DFT results

ZrCuGeAs [P4/nmm] (structure optimized with r2SCAN) was studied in PBEsol + Boltzmann transport with a constant mean free path (remark: the same calculation in r2SCAN missed its lab check; so anisotropic that a polycrystal's value can lie far from the mean), where its apparent carrier density from the size of the mean Hall coefficient at 295 K equals 0.482 ×10²² cm⁻³ and its Hall mobility at 295 K per nm of mean free path equals 3.63 cm²/(V s).